First-principles data

compound & space group & method & modulus of rigidity [GPa] & modulus of elasticity [GPa] & Poisson's ratio ν & theoretical density [g/cm³] & bulk modulus under hydrostatic loading [GPa] & Ranganathan–Ostoja-Starzewski anisotropy index \\
\hline
tetragonal V4FeRu5 & P4/mmm, #123 & r2SCAN & 103 & 270 & 0.32 & 9.50 & 247 & 0.03 \\
monoclinic La2MnTiS6 & P21/c, #14 & r2SCAN & 35.9 & 93.3 & 0.30 & 4.42 & 76.7 & 0.30 \\
tetragonal YMnSi & P4/nmm, #129 & r2SCAN & 66.1 & 158 & 0.19 & 4.93 & 86.0 & 0.10 \\
Ba2YAg3Bi4 & P-4m2 & r²SCAN+rVV10 & 16.9 & 45.1 & 0.34 & 8.24 & 45.9 & 0.14 \\
tetragonal ordered BaIn0.5Ga2Al1.5 & P-4m2, #115 & r2SCAN & 35.6 & 87.3 & 0.23 & 5.29 & 53.3 & 0.09 \\
tetragonal Ni7GaSb2As2 & I4/mmm, #139 & r2SCAN & 56.4 & 147 & 0.31 & 7.98 & 128 & 0.36 \\
hexagonal BaNiAl9 & P63/mmc, #194 & r2SCAN & 46.1 & 115 & 0.24 & 3.59 & 72.7 & 0.31 \\
monoclinic Mn6O11F & C2, #5 & r²SCAN+U & 109 & 279 & 0.29 & 5.08 & 214 & 1.8 \\